Simulation summary

| compound | space group | system | functional | remark | result |
|---|---|---|---|---|---|
| rubidium niobate | Pm3̄m, no. 221 | - | DFT-r2SCAN | - | formation energy -2.68 eV/atom |
| In4GaAs5 | R3m | - | the study of doping limits (r²SCAN+rVV10, against HSE06's band edges) | - | p-type doping limit above the valence-band top -0.73 eV; n-type doping limit below the conduction-band bottom -1.17 eV |
| Ca₃SbTe | P3m1, no. 156 | - | r²SCAN+rVV10 | the magnetic order is undecided | largest atomic moment 0.09 μB; magnetisation 0.05 T; size of the spin polarisation at Fermi level 47 % |
| CaCr₆Te₁₃O₃₆ | P3, no. 143 | (0001) face | DFT-r2SCAN | may be polar | surface energy 0.44 J/m2 |
| CdZnBe2Te4 | I-4 | - | DFT-r2SCAN | - | net magnetic moment 0.00 μB/atom |
| gamma-Nb₄N₃ | I4/mmm, no. 139 | (100) face | BEEF-vdW, on RPBE's structures | - | adsorption energy of O by BEEF-vdW -1.65 eV |
| Al2N | R3m | - | DFT-r2SCAN | - | shear modulus 63 GPa; Young's modulus 163 GPa |
| Ta₆Nb₂C₅As₄ | P2/m, no. 10 | - | DFT-r2SCAN | - | formation energy -0.58 eV/atom |
| AlSiSe | R3̄m, no. 166 | - | r²SCAN+rVV10 | - | volume 23.4 Å³/atom |
| ThNb₂C₃ | Immm, no. 71 | - | DFT-PBEsol | - | bulk modulus 229 GPa |
| AgS₂ | C2/m, no. 12 | - | r²SCAN+rVV10 | - | net magnetic moment 0.00 μB/atom |
| Lu₂OF₄ | P4₂/m, no. 84 | - | r²SCAN+U ΔSCF, scaled to measurement | in a strongly distorted host | estimated energy of Ce³⁺'s lowest 4f-5d absorption 3.89 eV |
| PdAuO2 | Pmmm | - | DFT-r2SCAN | - | density 10.11 g/cm³; energy above competing phases 112 meV/atom; cohesive energy 3.57 eV/atom; states at Fermi level 0.22 per eV per atom |
| AgBeGaTe₃ | P2₁2₁2₁, no. 19 | - | r²SCAN+rVV10 | - | bulk modulus 47 GPa |
| Mg₇Ge₉O₂₄ | R3, no. 146 | - | DFT-r2SCAN | - | net magnetic moment 0.00 μB/atom |
| MgBeSi₂P₄ | P2₁, no. 4 | - | DFT-HSE06 | - | net magnetic moment 0.00 μB/atom |
| Co2Sc2O7 | Fd-3m | - | DFT-r2SCAN | - | volume 9.7 Å³/atom |
| Ta7PdSe | P4/nmm | - | rev-vdW-DF2 | - | calculated band gap 0.00 eV |
| Ta3AlN | Cmcm | (023) surface | DFT-r2SCAN | - | work function 4.12 eV |
| Cs2GaAlTe4 | I-42m | (110) surface | r²SCAN+rVV10 | - | semilocal ionisation energy 3.06 eV; semilocal electron affinity 1.41 eV |
| BaTa10C9 | P4/mmm | - | DFT-r2SCAN | - | shear modulus 58 GPa; Young's modulus 154 GPa |
| BaSrCa₅Bi₂SiO₆ | Cm, no. 8 | - | DFT-HSE06 | - | calculated band gap 1.36 eV |
| As₂TeS₂ | P2₁/c, no. 14 | - | r²SCAN+rVV10 | - | net magnetic moment 0.00 μB/atom |
| K₁₁La₉H₂O₁₈ | C2/m, no. 12 | - | DFT-r2SCAN | - | volume 18.8 Å³/atom |
| Na₂Si₆O₁₃ | Aea2, no. 41 | - | DFT-HSE06 | - | calculated band gap 6.70 eV |
| triclinic MoO₃·H₂O | - | - | DFT-r2SCAN | - | net magnetic moment 0.00 μB/atom |
| MnFeOsIr | P2₁/m, no. 11 | - | DFT-r2SCAN | - | formation energy -0.13 eV/atom |
| Y6WMo5O18 | P21 | - | r²SCAN+U | - | volume 12.4 Å³/atom |
| Cu₂MgSiTe₄ | I4̄2m, no. 121 | - | r²SCAN+rVV10 | - | shear modulus 22 GPa; Young's modulus 59 GPa |
| YOsAl₂ | Cmcm, no. 63 | - | DFT-r2SCAN | - | volume 19.2 Å³/atom |
| Si₂AsH₄ | R3̄, no. 148 | - | DFT-r2SCAN | - | electronic permittivity by r2SCAN 3.64 |
| Sc₃Pd₂₀Ge₆ | Fm3̄m, no. 225 | - | DFT-r2SCAN | - | net magnetic moment 0.00 μB/atom |